First-principles data

## LaY₂O₃(OH)Se (R3̄m)
r2SCAN+rVV10 results
magnetization M: 0.00 μ_B/atom